Simulation summary

AuK₅O₂S (P4/mmm) / MACE-MPA-0+D3(BJ) (machine-learned potential) / polycrystalline shear modulus in the Voigt-Reuss-Hill approximation 10.98 GPa / Young's modulus (Voigt–Reuss–Hill average) 29.10 GPa / C11 50.90 GPa / C12 7.89 GPa / C13 15.06 GPa / C33 79.92 GPa
CdKLiS₂ (P2/c) / MACE-MPA-0 (machine-learned potential) / polycrystalline shear modulus in the Voigt-Reuss-Hill approximation 7.32 GPa / Young's modulus (Voigt–Reuss–Hill average) 18.60 GPa / Poisson's ratio ν_H in the Hill approximation 0.271 / v_L (polycrystal) 2.948 km/s / polycrystalline transverse sound velocity 1.651 km/s / Debye temperature (elastic) 181.2 K
BaAuGa2Si (I4mm) / PET-OMat-S (machine-learned potential) / polycrystalline shear modulus in the Voigt-Reuss-Hill approximation 30.48 GPa / Young's modulus (Voigt–Reuss–Hill average) 77.03 GPa / C11 80.08 GPa / C12 40.22 GPa / C13 38.87 GPa / C33 93.98 GPa
LiZrRhSn (F-43m) / SevenNet-l3i5 (machine-learned potential) / polycrystalline shear modulus in the Voigt-Reuss-Hill approximation 28.50 GPa / Young's modulus (Voigt–Reuss–Hill average) 79.66 GPa / C11 141.4 GPa / C12 124.1 GPa / C44 59.71 GPa / Poisson's ratio ν_H in the Hill approximation 0.398
Ge₄LuNb (Amm2) / PET-OMAD-S (machine-learned potential) / polycrystalline shear modulus in the Voigt-Reuss-Hill approximation 60.67 GPa / Young's modulus (Voigt–Reuss–Hill average) 152.0 GPa / Poisson's ratio ν_H in the Hill approximation 0.253 / v_L (polycrystal) 4.581 km/s / polycrystalline transverse sound velocity 2.635 km/s / Debye temperature (elastic) 334.4 K
InAuI2 (C2/m) / PBEsol / polycrystalline shear modulus in the Voigt-Reuss-Hill approximation 5.68 GPa / Young's modulus (Voigt–Reuss–Hill average) 15.19 GPa / Poisson's ratio ν_H in the Hill approximation 0.336 / v_L (polycrystal) 1.923 km/s / polycrystalline transverse sound velocity 0.956 km/s / Debye temperature (elastic) 95.21 K
As₂EuNiV (I4̄m2) / MACE-MPA-0 (machine-learned potential) (remark: doubtful: it relaxed to a cell whose proportions differ from the given one's by over 8%) / polycrystalline shear modulus in the Voigt-Reuss-Hill approximation 21.39 GPa / Young's modulus (Voigt–Reuss–Hill average) 57.85 GPa / C11 110.9 GPa / C12 70.37 GPa / C13 52.30 GPa / C33 61.77 GPa
PbSn4S5 (R-3m) / PET-OMat-S (machine-learned potential) / polycrystalline shear modulus in the Voigt-Reuss-Hill approximation 25.47 GPa / Young's modulus (Voigt–Reuss–Hill average) 65.94 GPa / C11 86.02 GPa / C12 30.03 GPa / C13 44.44 GPa / C33 72.17 GPa
RbScGeBr6 (P312) / PET-OMat-S (machine-learned potential) / polycrystalline shear modulus in the Voigt-Reuss-Hill approximation 4.54 GPa / Young's modulus (Voigt–Reuss–Hill average) 12.07 GPa / C11 25.81 GPa / C12 14.47 GPa / C13 7.97 GPa / C33 10.13 GPa
GeS₂Se₂Si (P2₁) / HSE06+D3(BJ) / polycrystalline shear modulus in the Voigt-Reuss-Hill approximation 10.52 GPa / Young's modulus (Voigt–Reuss–Hill average) 26.60 GPa / highest Gamma-point phonon wavenumber of the calculated cell 557.0 cm^-1 / ΔH_mix relative to SiSSe (P21/c) and GeSSe (P21/c) -0.050 meV atom⁻¹ / Poisson's ratio ν_H in the Hill approximation 0.264
InAl4P2As3 (R3m) / PET-OMat-S (machine-learned potential) / polycrystalline shear modulus in the Voigt-Reuss-Hill approximation 37.87 GPa / Young's modulus (Voigt–Reuss–Hill average) 95.65 GPa / C11 122.9 GPa / C12 41.66 GPa / C13 34.75 GPa / C33 137.0 GPa
Ga5P4As (I-4m2) / PET-OMAD-S+D3(BJ) (machine-learned potential) / polycrystalline shear modulus in the Voigt-Reuss-Hill approximation 44.29 GPa / Young's modulus (Voigt–Reuss–Hill average) 112.5 GPa / C11 149.5 GPa / C12 33.19 GPa / C13 61.82 GPa / C33 120.4 GPa
Co₂GaNi (F4̄3m) / HSEsol (remark: doubtful: the cell is unstable against strain in DFT) / polycrystalline shear modulus in the Voigt-Reuss-Hill approximation 81.61 GPa / Young's modulus (Voigt–Reuss–Hill average) 216.6 GPa / C11 286.5 GPa / C12 169.6 GPa / C44 102.1 GPa / Poisson's ratio ν_H in the Hill approximation 0.327
Pb₃SnTe₄ (Pm3̄m) / rVV10+SOC / polycrystalline shear modulus in the Voigt-Reuss-Hill approximation 22.42 GPa / Young's modulus (Voigt–Reuss–Hill average) 56.63 GPa / highest Gamma-point phonon wavenumber of the calculated cell 78.63 cm^-1 / ΔH_mix relative to PbTe (Fm3̄m) and SnTe (Fm3̄m) 1.252 meV atom⁻¹ / Poisson's ratio ν_H in the Hill approximation 0.263 / v_L (polycrystal) 3.077 km/s
Al₉NiTi₂ (P1̄) / PET-OMat-S (machine-learned potential) / polycrystalline shear modulus in the Voigt-Reuss-Hill approximation 46.02 GPa / Young's modulus (Voigt–Reuss–Hill average) 119.0 GPa / highest Gamma-point phonon wavenumber of the calculated cell 390.9 cm^-1 / Poisson's ratio ν_H in the Hill approximation 0.293 / v_L (polycrystal) 6.688 km/s / polycrystalline transverse sound velocity 3.618 km/s
At₂HSc (P6₃/mmc) / PET-MAD-S 1.6+D3(BJ) (machine-learned potential) / polycrystalline shear modulus in the Voigt-Reuss-Hill approximation 18.91 GPa / Young's modulus (Voigt–Reuss–Hill average) 47.40 GPa / C11 87.47 GPa / C12 26.52 GPa / C13 9.04 GPa / C33 45.38 GPa
ordered NiGe₀.₅Si₀.₅ (Pmc2₁) / MACE-MPA-0 (machine-learned potential) / polycrystalline shear modulus in the Voigt-Reuss-Hill approximation 66.95 GPa / Young's modulus (Voigt–Reuss–Hill average) 174.5 GPa / Poisson's ratio ν_H in the Hill approximation 0.303 / v_L (polycrystal) 5.806 km/s / polycrystalline transverse sound velocity 3.084 km/s / Debye temperature (elastic) 437.9 K
Hg4S2SeTe (P-4m2) / PBEsol / polycrystalline shear modulus in the Voigt-Reuss-Hill approximation 12.70 GPa / Young's modulus (Voigt–Reuss–Hill average) 35.26 GPa / C11 78.51 GPa / C12 32.87 GPa / C13 46.66 GPa / C33 61.97 GPa
AgCu2AlS4 (I-42m) / PET-OMat-S (machine-learned potential) / polycrystalline shear modulus in the Voigt-Reuss-Hill approximation 16.36 GPa / Young's modulus (Voigt–Reuss–Hill average) 45.71 GPa / C11 89.28 GPa / C12 73.25 GPa / C13 65.40 GPa / C33 82.86 GPa
Cl₂FHSr₂ (P4̄m2) / optPBE-vdW / polycrystalline shear modulus in the Voigt-Reuss-Hill approximation 24.93 GPa / Young's modulus (Voigt–Reuss–Hill average) 63.36 GPa / C11 81.72 GPa / C12 24.04 GPa / C13 34.48 GPa
Sc4TiO4 (I4/m) / MACE-MPA-0 (machine-learned potential) / polycrystalline shear modulus in the Voigt-Reuss-Hill approximation 82.04 GPa / Young's modulus (Voigt–Reuss–Hill average) 208.9 GPa / C11 244.7 GPa / C12 111.9 GPa / C13 99.94 GPa / C33 268.7 GPa
Al₂AsGa₂P₂Sb (Cmm2) / GFN1-xTB (tight binding) / polycrystalline shear modulus in the Voigt-Reuss-Hill approximation 29.91 GPa / Young's modulus (Voigt–Reuss–Hill average) 78.11 GPa / highest Gamma-point phonon wavenumber of the calculated cell 379.4 cm^-1 / ΔH_mix relative to Ga₂Al₂As₃Sb (Cmm2) and Ga₂Al₂P₃Sb (Cmm2) -8.431 meV atom⁻¹ / Poisson's ratio ν_H in the Hill approximation 0.306 / H_V (empirical estimate) 4.516 GPa
ordered In₀.₅Al₀.₅Zr₃ (P4/mmm) / PET-OMat-S (machine-learned potential) / polycrystalline shear modulus in the Voigt-Reuss-Hill approximation 46.93 GPa / Young's modulus (Voigt–Reuss–Hill average) 120.5 GPa / C11 135.9 GPa / C12 74.74 GPa / C13 71.13 GPa / C33 131.5 GPa
Ba₄Lu₃O₁₀Y (C2) / PBEsol / polycrystalline shear modulus in the Voigt-Reuss-Hill approximation 45.17 GPa / Young's modulus (Voigt–Reuss–Hill average) 117.0 GPa / highest Gamma-point phonon wavenumber of the calculated cell 645.5 cm^-1 / ΔH_mix relative to Ba₂Lu₂O₅ (Ima2) and Ba₂Y₂O₅ (Ima2) -1.835 meV atom⁻¹ / Poisson's ratio ν_H in the Hill approximation 0.295 / v_L (polycrystal) 4.730 km/s
CuScSe₂ (P4/mmm) / PET-OMat-S (machine-learned potential) / polycrystalline shear modulus in the Voigt-Reuss-Hill approximation 28.39 GPa / Young's modulus (Voigt–Reuss–Hill average) 75.85 GPa / C11 119.5 GPa / C12 55.11 GPa / C13 50.59 GPa / C33 143.8 GPa
Co2Pd3Pt3 (Fmmm) / PET-OMat-S (machine-learned potential) / polycrystalline shear modulus in the Voigt-Reuss-Hill approximation 73.17 GPa / Young's modulus (Voigt–Reuss–Hill average) 193.6 GPa / highest Gamma-point phonon wavenumber of the calculated cell 235.5 cm^-1 / Poisson's ratio ν_H in the Hill approximation 0.323 / v_L (polycrystal) 4.372 km/s / polycrystalline transverse sound velocity 2.234 km/s
Al₅Si₃ (Cmmm) / PET-OMAD-S (machine-learned potential) / polycrystalline shear modulus in the Voigt-Reuss-Hill approximation 23.02 GPa / Young's modulus (Voigt–Reuss–Hill average) 63.71 GPa / Poisson's ratio ν_H in the Hill approximation 0.384 / v_L (polycrystal) 6.387 km/s / polycrystalline transverse sound velocity 2.771 km/s / Debye temperature (elastic) 376.4 K
ordered In₀.₂Al₀.₈N (I4̄) / PBEsol / polycrystalline shear modulus in the Voigt-Reuss-Hill approximation 102.6 GPa / Young's modulus (Voigt–Reuss–Hill average) 260.0 GPa / C11 295.7 GPa / C12 113.2 GPa / C13 147.7 GPa
AsAu₂Ba₄P (P2/m) / PET-MAD-S 1.6 (machine-learned potential) / polycrystalline shear modulus in the Voigt-Reuss-Hill approximation 17.22 GPa / Young's modulus (Voigt–Reuss–Hill average) 43.95 GPa / Poisson's ratio ν_H in the Hill approximation 0.276 / v_L (polycrystal) 3.071 km/s / polycrystalline transverse sound velocity 1.708 km/s / Debye temperature (elastic) 170.1 K
AgInPdPt (Pmmm) / MACE-MPA-0 (machine-learned potential) / polycrystalline shear modulus in the Voigt-Reuss-Hill approximation 44.19 GPa / Young's modulus (Voigt–Reuss–Hill average) 118.9 GPa / Poisson's ratio ν_H in the Hill approximation 0.345 / v_L (polycrystal) 3.839 km/s / polycrystalline transverse sound velocity 1.865 km/s / Debye temperature (elastic) 242.1 K
AlAuCaIn (Cmc2₁) / PET-OMat-S (machine-learned potential) / polycrystalline shear modulus in the Voigt-Reuss-Hill approximation 29.67 GPa / Young's modulus (Voigt–Reuss–Hill average) 76.06 GPa / Poisson's ratio ν_H in the Hill approximation 0.282 / v_L (polycrystal) 3.719 km/s / polycrystalline transverse sound velocity 2.050 km/s / Debye temperature (elastic) 241.8 K
Al₃CuTi₂ (Cmmm) / EAM (force field) (remark: doubtful: it relaxed to a cell whose proportions differ from the given one's by over 8%) / polycrystalline shear modulus in the Voigt-Reuss-Hill approximation 33.05 GPa / Young's modulus (Voigt–Reuss–Hill average) 86.67 GPa / Poisson's ratio ν_H in the Hill approximation 0.311 / v_L (polycrystal) 5.433 km/s / polycrystalline transverse sound velocity 2.844 km/s / Debye temperature (elastic) 373.8 K